First-principles data

At the DFT-r2SCAN level, Al3 Hf1 Ir2 Pd1 Zr2 (Amm2) shows a unscreened plasma energy of free electrons of 3.73 eV, a least unscreened plasma energy over polarisations of 1.84 eV, a lowest plasmon of 17.08 eV, a sunlight absorbed by an opaque piece of 44 %, a daylight through a 10 nm film of 17 % and a width of hyperbolic range of 0.08 eV.
According to DFT-r2SCAN, CrRh5Pt2 (I4/mmm) has a unscreened plasma energy of free electrons of 6.74 eV, a least unscreened plasma energy over polarisations of 6.09 eV, a plasmonic quality −ε1/ε2 at 633 nm of 0.76, a sunlight absorbed by an opaque piece of 22 %, a daylight through a 10 nm film of 11 % and a width of hyperbolic range of 0.00 eV.
At the DFT-r2SCAN level, P1 Pd5 Sc1 (P4/mmm) shows a unscreened plasma energy of free electrons of 3.20 eV, a least unscreened plasma energy over polarisations of 3.05 eV, a sunlight absorbed by an opaque piece of 43 %, a daylight through a 10 nm film of 16 %, a width of hyperbolic range of 0.00 eV and a mean interband ε2 from 800 to 2500 nm of 23.
At the DFT-r2SCAN level, N3 Ti1 Zr2 (Immm) shows a unscreened plasma energy of free electrons of 7.55 eV, a least unscreened plasma energy over polarisations of 7.16 eV, a lowest plasmon of 15.12 eV, a plasmonic quality −ε1/ε2 at 633 nm of 3.2, a sunlight absorbed by an opaque piece of 21 % and a daylight through a 10 nm film of 63 %.
According to DFT-r2SCAN, TaW4Mo (P21/m) has a unscreened plasma energy of free electrons of 6.60 eV, a least unscreened plasma energy over polarisations of 6.34 eV, a lowest plasmon of 15.54 eV, a plasmonic quality −ε1/ε2 at 633 nm of 0.11, a sunlight absorbed by an opaque piece of 37 % and a daylight through a 10 nm film of 20 %.
At the DFT-r2SCAN level, Mo1 Pt2 Ti1 (P4/mmm) shows a unscreened plasma energy of free electrons of 5.64 eV, a least unscreened plasma energy over polarisations of 5.35 eV, a lowest plasmon of 12.81 eV, a sunlight absorbed by an opaque piece of 37 %, a daylight through a 10 nm film of 13 % and a width of hyperbolic range of 0.00 eV.
At the DFT-r2SCAN level, Pt1 Rh1 Sn4 (P4/mmm) shows a unscreened plasma energy of free electrons of 5.55 eV, a least unscreened plasma energy over polarisations of 5.46 eV, a lowest plasmon of 15.75 eV, a sunlight absorbed by an opaque piece of 41 %, a daylight through a 10 nm film of 20 % and a width of hyperbolic range of 0.00 eV.
At the DFT-r2SCAN level, Nb1 Sc1 (P2₁/m) shows a unscreened plasma energy of free electrons of 3.07 eV, a least unscreened plasma energy over polarisations of 2.54 eV, a lowest plasmon of 8.88 eV, a sunlight absorbed by an opaque piece of 38 %, a daylight through a 10 nm film of 15 % and a width of hyperbolic range of 0.00 eV.
At the DFT-r2SCAN level, Al1 Hf2 Si3 (Amm2) shows a unscreened plasma energy of free electrons of 3.74 eV, a least unscreened plasma energy over polarisations of 2.81 eV, a lowest plasmon of 18.49 eV, a sunlight absorbed by an opaque piece of 46 %, a daylight through a 10 nm film of 21 % and a width of hyperbolic range of 0.00 eV.
According to DFT-r2SCAN, Al4 Ir1 Pd2 (Cmmm) has a unscreened plasma energy of free electrons of 5.23 eV, a least unscreened plasma energy over polarisations of 4.70 eV, a lowest plasmon of 18.68 eV, a plasmonic quality −ε1/ε2 at 633 nm of 0.13, a sunlight absorbed by an opaque piece of 41 % and a daylight through a 10 nm film of 34 %.
According to DFT-r2SCAN, Ag1 B1 Rh2 (R3m) has a unscreened plasma energy of free electrons of 6.06 eV, a least unscreened plasma energy over polarisations of 5.66 eV, a lowest plasmon of 12.19 eV, a plasmonic quality −ε1/ε2 at 633 nm of 0.46, a sunlight absorbed by an opaque piece of 35 % and a daylight through a 10 nm film of 32 %.
According to DFT-r2SCAN, Ag1 Mg6 Sn5 (Cmmm) has a unscreened plasma energy of free electrons of 6.20 eV, a least unscreened plasma energy over polarisations of 6.09 eV, a lowest plasmon of 12.67 eV, a plasmonic quality −ε1/ε2 at 633 nm of 1.5, a sunlight absorbed by an opaque piece of 18 % and a daylight through a 10 nm film of 22 %.
At the DFT-r2SCAN level, Mo3PtGaN (P213) shows a unscreened plasma energy of free electrons of 1.10 eV, a lowest plasmon of 23.42 eV, a sunlight absorbed by an opaque piece of 39 %, a daylight through a 10 nm film of 16 % and a mean interband ε2 from 800 to 2500 nm of 56.
According to DFT-r2SCAN, Ag4 Al1 Ba1 Mg2 (R-3m) has a unscreened plasma energy of free electrons of 5.09 eV, a least unscreened plasma energy over polarisations of 3.70 eV, a lowest plasmon of 8.13 eV, a plasmonic quality −ε1/ε2 at 633 nm of 0.51, a sunlight absorbed by an opaque piece of 29 % and a daylight through a 10 nm film of 27 %.
At the DFT-r2SCAN level, Sc1 Zn2 (Imma) shows a unscreened plasma energy of free electrons of 4.61 eV, a least unscreened plasma energy over polarisations of 4.11 eV, a lowest plasmon of 13.82 eV, a plasmonic quality −ε1/ε2 at 633 nm of 0.55, a sunlight absorbed by an opaque piece of 40 % and a daylight through a 10 nm film of 41 %.
At the DFT-r2SCAN level, Pt5 Zr3 (P4/mmm) shows a unscreened plasma energy of free electrons of 4.18 eV, a least unscreened plasma energy over polarisations of 3.36 eV, a lowest plasmon of 12.44 eV, a sunlight absorbed by an opaque piece of 51 %, a daylight through a 10 nm film of 32 % and a width of hyperbolic range of 0.00 eV.